{"compound": "hexagonal La2O3", "space_group": "P-3m1", "system": "Sb on La's site, charge -1, spin 1/2, about Cs symmetry, nucleus: Sb with 3 O at 2.04 to 2.17 Å, part of the defect and with the most spin", "method": "DD-PBE0 on HSE06 geometries", "remark": "this charge is never the stable one", "e²qQ/h for ¹²¹Sb [MHz]": 575, "integrated spin magnetization in the atom's Voronoi volume [electrons]": 0.466}
{"compound": "Si-Ge bond breaking by F⁻(aq) in SiGe modeled as a Si(OH)3-Ge(SiH3)3 cluster", "system": "3 additional explicit water molecules, 1 M etchant, associative mechanism", "method": "ωB97M-V/SMD//B3LYP-D4", "remark": "this method missed its lab check", "ΔG(separated reactants → product complex) at 25 °C [kJ mol⁻¹]": -54.3}
{"compound": "gas-phase dissociation NiMe2(tmeda) → NiMe(tmeda) + CH3", "system": "tmeda: tetramethylethylenediamine", "method": "r2SCAN-D4//ωB97X-D3(BJ)", "remark": "not checked against measurements", "energy required to break the bond at T = 0 K [eV]": 2.10}
{"compound": "amorphous In-Ga-Zn oxide (In:Ga:Zn = 10:1:1)", "system": "O atom (bonded to 3 In and 1 Ga; 2.79 Å from the defect) at an O vacancy with one H 2.6 Å away (charge -1; as H on metal; the missing O was bonded to 3 In; the metals nearest to the vacant site are In at 1.9 Å, In at 2.2 Å, In at 2.3 Å, In at 2.9 Å and Zn at 3.2 Å)", "method": "DFT-r2SCAN", "remark": "not checked against measurements; a learned potential made the glass; it may ionize in a larger cell; metals trap two of the electrons, and in HSE06 such forms are almost never as stable as charge +1; without the cell's charged background, about 0.2 eV higher per unit of positive charge; with the core hole its sign may differ", "initial-state O 1s binding energy relative to the average for oxygen in the defect-free film [eV]": -0.06, "O 1s binding energy shift without final-state effects, relative to the same atom in the absence of the defect [eV]": -0.23}
{"compound": "(101)-oriented alpha-cristobalite SiO2 with 4.9 Q3 Si-OH surface sites per nm²", "system": "band of the Si-O stretch of OH bonded to La and Si (mixed with the motion of the slab's own bonds; the higher in wavenumber of 2 such; one mode per cell) at the reacting site after the step La-O-H* + HfCl4 → La-O-HfCl3* + HCl (earlier: LaCp3 binds at O-H and loses Cp as CpH, then H2O replaces the grafted group's Cp with OH, releasing CpH (twice)), cell area 1.6 nm²", "method": "r2SCAN+rVV10", "remark": "such values missed their lab check in r2SCAN+rVV10; the product may have lower forms", "harmonic normal-mode frequency [cm^-1]": 946, "ω_harm (D in place of H) [cm^-1]": 931}
{"compound": "a-InZnO (In:Zn = 1:2)", "system": "In atom (bonded to 6 O at 2.12 to 2.30 Å), defect-free, melt-quenched sample 6", "method": "LAK on r2SCAN geometries", "remark": "such values missed their lab check, which had only other elements; a learned potential made the glass", "quadrupole coupling constant C_Q of ¹¹⁵In [MHz]": 106}
{"compound": "substrate-free ZrO2 film 8 cation layers thick, cut parallel to the (210) plane of the antipolar Pbca crystal", "system": "hkl in the 10.1 × 5.3 × 5.1 Å cell setting, 3 H2O/74 Å² adsorbed on each face", "method": "r2SCAN+rVV10", "remark": "not checked against measurements; sensitive to the arrangement of H; the k-mesh can miss a band edge", "mean IE of the two faces [eV]": 6.30, "mean electron affinity of the two faces [eV]": 2.20, "calculated electronic band gap (counting any surface states) [eV]": 4.10}
{"compound": "unpassivated Ge(100) reconstructed into asymmetric dimers with p(2×2) periodicity", "system": "band of the skeletal bend at N bonded to two C and Ge (mixed with the Ge-N stretch of N bonded to two C and Ge; motion of the slab's own bonds; one mode per cell) at the reacting site after the step SiMe3(NMe2) → SiMe3* + NMe2*, cell area 1.3 nm²", "method": "r2SCAN+rVV10", "remark": "the product may have lower forms", "harmonic normal-mode frequency [cm^-1]": 355, "ω_harm (D in place of H) [cm^-1]": 310}
{"compound": "TS of the protolysis SiH3F(g) + H2(g) → SiH4(g) + HF(g)", "system": "on the singlet surface", "method": "ωB97X-D3(BJ)", "length of the Si-F bond being cleaved [Å]": 1.95, "Mayer bond order for the Si-F bond being cleaved": 0.51, "length of the breaking H–H bond [Å]": 0.97, "Mayer BO (H-H, breaking)": 0.44, "bond-forming Si···H distance [Å]": 1.70, "Mayer bond index for the forming Si-H bond": 0.50}
{"compound": "pristine Ru(0001)", "system": "band of the bend of CH bonded to two C, Pt and Ru (the highest in wavenumber of 8 such; one mode per cell) at the reacting site after the step Pt(MeCp)Me3 → C9H15Pt* + H* (Pt(MeCp)Me3 dissociates at a C-H bond of the ring's methyl), cell area 1.0 nm²", "method": "DFT-PBEsol", "remark": "not checked against measurements; the product may have lower forms", "IR band intensity per simulation cell (electric field along the surface normal) [km/mol]": 1.5}
{"compound": "technetium-doped 2H-MoTe2 (P63/mmc) at a doping level of 5.4×10²⁰ atoms/cm³ (4.17% Mo-site substitution)", "system": "bulk layered crystal, periodic array of neutral dopants, at the undoped r2SCAN+rVV10 lattice, site symmetry mm2", "method": "r2SCAN+rVV10", "remark": "not checked against measurements; another form is close in energy, and other methods may prefer it", "average linear lattice expansion if the cell were free to relax [%]": 0.009, "relative change in lattice parameter c on relaxing the cell [%]": -0.072, "lattice strain ε⊥c for an unconstrained cell [%]": 0.050, "relative change in lattice parameter per unit dopant concentration [Å³]": 0.17, "calculated strain-induced band-gap shift (dopant lattice strain only) [eV]": -0.005}
{"compound": "interstitial fluorine impurity just beneath the (100) face of copper", "system": "weakest-bound of 3 F_ads per cell (5.1 nm⁻²) taken to its lowest-energy site with depth between 2.15 and 4.3 Å, the rest remaining F_ads", "method": "rev-vdW-DF2", "remark": "this method missed its lab check on pure metals; metastable, as a structure with another adatom moved lies lower", "energy relative to the F adatom [eV]": 2.88}
{"compound": "4H-silicon carbide", "system": "complex of a phosphorus atom occupying a carbon lattice site and an interstitial oxygen atom (P_C–O_i), 4H polytype, charge 0, spin 1/2, on the quasi-cubic site of C, about C1 symmetry, nucleus: C with 4 Si at 1.87 to 1.89 Å, 4.44 Å from the atom with the most spin", "method": "DD-PBE0 on HSE06 geometries", "remark": "this charge is never the stable one; probably depends on the cell's size; sensitive to the k-mesh", "isotropic HFCC for ¹³C [MHz]": 36.9, "¹³C anisotropic hyperfine parameter b (A∥ = a + 2b) [MHz]": 0.55, "integrated spin magnetization in the atom's Voronoi volume [electrons]": 0.012}
{"compound": "Ge(001)-(2×1):H", "system": "reaction Cl(g) + H* → HCl(g) (abstraction by a radical) at a surface Sn atom next to Ge, 2.56 nm² surface cell", "method": "rev-vdW-DF2//r2SCAN+rVV10", "remark": "not checked against measurements", "reaction energy from separated reactants to separated products [eV]": -1.88, "energy of the adsorbed products relative to the separated reactants, before desorption [eV]": -2.05, "desorption energy E_des (gaseous product) [eV]": 0.17}
{"compound": "calcium-doped Hf0.25Zr0.75O2, monoclinic P21/c polymorph, 6.25% cation-site substitution, 3.12% of O sites vacant as compensation", "system": "σ = 0, single SQS configuration, Zr23Hf7Ca2O62", "method": "DFT-r2SCAN", "average clamped static dielectric constant": 19.1, "lowest principal low-frequency permittivity at constant strain, electronic plus ionic": 16.1, "intermediate principal static dielectric constant at constant strain": 20.2, "maximum principal static dielectric constant, strain-clamped": 21.2}
{"compound": "rhombohedral bismuth selenide", "system": "interstitial hydrogen atom (H_i)", "method": "r2SCAN+rVV10", "dNN(H–Se) at q = +1 [Å]": 1.56}